DFT results

[r2SCAN+rVV10] La2SnAs4 (P-4m2): N(EF) including spin-orbit coupling = 0.25 per eV per atom
[DFT-r2SCAN] Ba2Pt3NbO12 (C2): V/N = 15 Å³/atom